GaN with dual cation substitution by Mg (8.33%) and Ta (4.17%) in the layered-hexagonal (h-BN-type) phase, layers held planar, zero stress, one Ga42Mg4Ta2N48 special quasirandom structure (SQS)
functional: r²SCAN+rVV10
effective coordination number (ECN) of Ga: 3.6
average bond length of Ga: 1.949 Å
effective coordination number (ECN) of Mg: 4.2
average bond length of Mg: 2.083 Å
effective coordination number (ECN) of Ta: 4.2
average bond length of Ta: 1.982 Å